First-principles data

Crystal; Symmetry; System; Theory; Remark; Result
O diffusion along the coincidence interface of Cu(001) with TiN(001); -; 13:9 heterointerface supercell, azimuthal angle 33.7°, misfit strain of 1.5% and 1.5% accommodated in TiN; GGA-PBEsol; "the same calculation in r2SCAN missed its lab check; an idealized interface"; ΔE for moving the solute from its most stable bulk Cu site to the segregation site (negative = downhill) -2.00 eV
cubic diamond (C); -; Ge–C defect pair (Ge_C–Cᵢ), charge +1, C1 but nearly Cs symmetry, local vibrational mode: the 2nd highest of 3 found about its light atoms; RPBE at r2SCAN's lattice; -; vibrational frequency in the harmonic approximation 1652 cm-1
amorphous Al2SiO5; -; reaction Si-O + H2 → Si-H + H-O of one molecule with one Si-O bond, at one 1.61 Å bond picked as typical, with the attacked Si bonded to 4 O, and the leaving O to 2 Si at an angle of 144° to the bond; rev-vdW-DF2 on r2SCAN+rVV10 geometries; "the same calculation in r2SCAN+rVV10 missed its lab check on reaction energies; a learned potential made the glass; the search is unsure in glasses with a metal"; overall reaction energy from the free gas molecule and guest-free glass to the product (negative if downhill) 1.37 eV
α-cristobalite SiO₂(101) slab bearing 4.9 single silanols (≡Si-OH) per square nanometer of surface; -; "band of the bend of CH bonded to two C and Ru (mixed with the C-C stretch of CH bonded to two C and Ru; the highest in wavenumber of 6 such; 2 modes per cell) at the reacting site before the step O-Ru(C5H5)(CO)2* + H2O → O-Ru(OH)(CO)2* + CpH (earlier: RuCpEt(CO)2 binds at O-H and loses Et as C2H6), simulation cell of 1.6 nm²"; rev-vdW-DF2; not checked against measurements; IIR per cell (E ⊥ surface) 6.1 km/mol
1T-HfS2; P-3m1; Cu on Hf's site; HSE; "a lower state may be missing; this method missed its lab check on levels"; "no-phonon line energy for electron trapping by the defect in charge state -1 1.06 eV; reorganisation energy λ for electron capture by a centre of charge -1 0.51 eV; mean phonon energy ħω for electron capture at q = -1 30 meV; lower bound on the Huang–Rhys factor S for electron capture in charge state -1 17.1; classical energy barrier to non-radiative electron capture by the defect in charge state -1 0.15 eV; emission maximum assuming radiative electron capture by a center of charge -1 0.56 eV"
the reaction NiCl2* → NiCl* + Cl* on Ni-terminated δ-Ni2Si(100) (axes b < a < c) precovered with 11.5 H per nm²; -; 1.05 nm² cell; harmonic transition-state theory on optB88-vdW//rev-vdW-DF2; "the same calculation in rev-vdW-DF2 missed its lab check on clean surfaces' barriers; the layer rearranges into a higher form than its reference, and a lower one may exist"; common logarithm of the rate constant of the back reaction in s⁻¹ per site, at 300 °C and unit coverages 5.4
bare θ-TaN(0001), ending in Ta; -; ordered monolayer of the amine C4H11N (R-NH2 → RNH2*, R = butyl), 4.48 molecules per nm², 1 per cell; BEEF-vdW on rev-vdW-DF2 geometries; "not checked against measurements; the uncoated surface has a lower, rebuilt form"; energy change per molecule on reaction of the gas with the uncoated surface (negative if energy is released) -1.08 eV
AlF₃···CH₃CH₂OH precursor complex on the gas-phase protolysis pathway to Al(CH₃CH₂O)F₂ + HF; -; in the singlet electronic state; ωB97X-D3(BJ); -; "H–F distance (bond formed in the reaction) 2.56 angstrom; hydrogen-fluorine bond order from Mayer analysis for the bond that the reaction forms 0.00"